DFT results

CuIr (P4/mmm), 1 + 1 superlattice / DFT (PBE) / density of states within about 0.4 eV of the Fermi energy: 1.396 states/eV per atom / shear modulus (VRH average): 72.12 GPa / isotropic Young's modulus in the Voigt–Reuss–Hill (VRH) scheme: 195.7 GPa / ħω_p (directional average): 7.263 eV / basal-plane Drude plasma energy ħω_p: 7.867 eV / c-axis Drude plasma frequency: 5.873 eV
Ge4SSeTe2 (Pm) / B3PW91 / theoretical band-gap energy: 1.25 eV
Cd2TeSe (P63mc) / DFT (PBEsol) / volume per atom: 31.2 Å³/atom
WTaSe2S2 (P-6m2), 2/2 superlattice / PBE+D3(BJ) / theoretical band-gap energy: 0.00 eV
WZrN2 (P-6m2) / PET-MAD-S 1.6 (machine-learned potential) / formation enthalpy: -0.86 eV atom⁻¹
GaAlNP (Pm), 1/1 superlattice / DFT (PBE) / density of states within about 0.4 eV of the Fermi energy: 0.071 states/eV per atom
Ti2ZrHfSi2Ge2 (Pm), 1/1 superlattice / PET-OMAD-S (machine-learned potential) / shear modulus (VRH average): 80.54 GPa / isotropic Young's modulus in the Voigt–Reuss–Hill (VRH) scheme: 201.7 GPa / highest Γ-point phonon frequency of the simulation cell: 417.5 cm⁻¹ / νH: 0.252 / speed of sound (longitudinal, polycrystalline): 5.799 km/s / vt (polycrystal): 3.340 km/s
Ga2TeSe, 2D form / HSE06 hybrid DFT (remark: doubtful) / conduction band minimum below the vacuum level: 3.83 eV